Computed values

monoclinic Zn2Sn2P3As (C2), under -1% of biaxial strain in the (010) plane ({100} on the underlying tetragonal axes); PBEsol; unit-cell edge length a: 12.60 angstrom; b-axis length: 5.731 angstrom; lattice parameter c: 5.624 angstrom